Computed values

compound	symmetry	case	theory	remark	result
extra Mg atom in borosilicate glass with four B to 15 Si	-	defect charge 0, energetically preferred site of each cell, arithmetic mean over cells	PBEsol on r²SCAN geometries	not checked against measurements; the glass is a bond-switching model	heat of solution relative to bulk Mg 0.75 eV; solution energy with a gas-phase Mg atom as reference -0.96 eV
solid Zr2(hmds)2(NMe2)4Cl2	-	molecular crystal, space group C2/c, 2 formula units per primitive cell	rev-vdW-DF2	-	density 1.352 g/cm3; length of the unique-axis lattice vector 10.307 Å
an adatom of Nb on free-standing monolayer 2H-MoS2	-	-	r²SCAN+rVV10 + spin-orbit coupling	such values missed their lab check	E(2+/+) - E_VBM -0.19 eV; E_CBM - E(2+/+) 1.92 eV; vacuum-referenced (+2/+1) charge transition level -6.32 eV
a-InZnO (In:Zn = 5:1)	-	O atom (of a hydroxyl; neighbours Zn at 2.04 Å (which has 5 O), In at 2.23 Å (5 O), In at 2.36 Å (6 O); H at 0.992 Å; 0.99 Å from the defect) at interstitial H (charge +1; as a hydroxyl; nearest metals Zn at 2.4 Å, In at 2.6 Å, Zn at 2.7 Å, In at 2.7 Å and In at 2.8 Å)	r2SCAN	not checked against measurements; a learned potential made the glass; without the cell's charged background, about 0.2 eV higher per unit of positive charge; with the core hole its sign may differ	initial-state chemical shift of the O 1s binding energy from its mean in the defect-free film 0.86 eV; O 1s binding energy shift in the initial-state approximation, relative to the same atom without the defect 1.58 eV
amorphous phase of In-Ga-Zn-O with 5:1:6 cation stoichiometry	-	In atom (bonded to 6 O; 2.52 Å from the defect) at interstitial H (charge -1; as a hydroxyl; nearest metals Zn at 2.2 Å, Zn at 2.4 Å, In at 2.5 Å, Zn at 2.7 Å and In at 2.7 Å)	LAK on r²SCAN geometries	such values missed their lab check, which had only other elements; a learned potential made the glass; it may ionize in a larger cell; metals trap two of the electrons, and in HSE06 such forms are almost never as stable as charge +1	¹¹⁵In nuclear quadrupole coupling constant (C_Q) 156 MHz
adlayer of IrCp on Ir(100)	-	1.86 nm² surface supercell	rev-vdW-DF2	-	work function Φ at 3.8 nm⁻² 3.76 eV; average QTAIM (Bader) charge per adsorbate at 3.8 nm⁻² 0.04 e; work function Φ at 4.3 nm⁻² 3.68 eV; average QTAIM (Bader) charge per adsorbate at 4.3 nm⁻² 0.01 e; work function Φ at 4.8 nm⁻² 3.98 eV; average QTAIM (Bader) charge per adsorbate at 4.8 nm⁻² -0.01 e
tantalum disilicide (TaSi₂)	P6₂22, no. 180	unsupported (0001) film with a thickness of 1.09 nm, made, decomposed using atomic-sphere projections, conduction along [112̄0] at 300 K, film of 5 atomic planes	r2SCAN	-	fraction of the ballistic conductance carried by layer 1 from the top (Ta/Si) 32.1 %; fraction of the ballistic conductance carried by layer 2 from the top (Ta/Si) 15.4 %; fraction of the ballistic conductance carried by layer 3 from the top (Ta/Si) 11.0 %; fraction of the ballistic conductance carried by layer 4 from the top (Ta/Si) 12.2 %; fraction of the ballistic conductance carried by layer 5 from the top (Ta/Si) 29.4 %
polar orthorhombic (Pca21) ZrO2 with Ge on 6.25% of the cation sites and Ti on 6.25% of the cation sites	-	stress-free, one quasi-random Zr28Ge2Ti2O64 cell, single domain, axis 1 the long one and 3 along the polarization as counted from fluorite	r2SCAN	not checked against measurements; the polar phase is strongly distorted	stress-form piezoelectric constant (e33) -2.00 C m⁻²; stress-form piezoelectric constant (e31) -2.09 C m⁻²; stress-form piezoelectric constant (e32) -1.52 C m⁻²; stress-form piezoelectric constant (e15) -0.34 C m⁻²; stress-form piezoelectric constant (e24) 1.01 C m⁻²
clean InN(0001)-(2×2) with In adatoms	-	reaction NH2N(CH3)2(g) → NH2* + N(CH3)2* (dissociative adsorption; NH2 goes to the In rest atom and N(CH3)2 to the In adatom) at an adatom and the nearest rest atom (bare In and bare In), surface cell area 1.30 nm²	transition-state theory on r²SCAN+rVV10	this method missed its lab check on barriers; its electronic state is in doubt; the surface has already gained unpaired spins	log10 k_ads→TS (k in s⁻¹) at 400 °C 7.9; log10 k_ads→TS (k in s⁻¹) at 550 °C 9.0; log10 k_ads→TS (k in s⁻¹) at 700 °C 9.7
scandium trialuminide (Al₃Sc)	Pm3̄m, no. 221	W randomly substituted for Al, 12.0 defects per 100 lattice sites, i.e. 16% of the Al sublattice	PBEsol	-	typical nearest-neighbor distance d(W–W) 2.65 Å; typical distance d(W–Sc) to the closest Sc atom 2.85 Å; typical distance d(W–Al) to the closest Al atom 2.76 Å; typical nearest-neighbor distance d(Sc–Sc) 4.01 Å; typical distance d(Sc–Al) to the closest Al atom 2.83 Å; typical nearest-neighbor distance d(Al–Al) 2.80 Å
bare Pd(111)	-	surface Pd atom (bonded to H and 9 Pd; level with the adsorbate-free surface's top heavy atom; one of 2 alike) beside reacted HCl (split into Cl (on Pd) and H (on Pd)), coverage 0.95 per nm²	RPBE ΔSCF on r²SCAN+rVV10 geometries	other products may be lower	Pd 3d5/2 binding energy (referenced to the Fermi level, calibrated to one measured line) 335.02 eV; ΔBE(Pd 3d5/2) vs. the substrate peak -0.06 eV
CH₂C(O)CHCCH* dissociation to CH₂C(O)CHCC* + H* on the RuAl(110) surface exposing both Al and Ru	-	-	rev-vdW-DF2	not checked against measurements	ΔEr (each adsorbed species calculated separately) -0.17 eV